Formula & System & Method & ⁷⁵As NQCC [MHz] & Voronoi spin population of the atom [electrons] \\
\hline
ZB GaAs & tungsten at an interstitial site, charge +2, spin 1, about C3v symmetry, nucleus: As with 4 Ga at 2.46 to 2.55 Å and 1 W at 2.85 Å, 2.85 Å from the atom with the most spin, mean of 3 alike & DD-PBE0 on HSE06 geometries & 59.8 & 0.027 \\